First-principles data

[HSE06] HfV2S4Se2 [P-3m1], on the lattice of TiV2S4Se2: maximum site-projected spin moment = 1.317 Bohr magnetons
[rVV10+SOC] NiGa2S4 (nickel gallium sulfide) [C2/m]: maximum site-projected spin moment = 1.169 Bohr magnetons, max. abs. orbital moment on a single atom = 0.094 Bohr magnetons